DFT results

Formula  Space group  System  Method  ΔV/V [%]
Si7C  I-42m  under 10 GPa  r2SCAN meta-GGA  -7.079
Sc2SbBi  P6_3/mmc  under 1 GPa  r2SCAN meta-GGA  -1.451
Sc2In2AlN5  R-3m  under 4.5 GPa  r2SCAN meta-GGA  -2.019
Mg4Bi2AsPO12  Amm2  at 6 GPa  r2SCAN meta-GGA  -5.650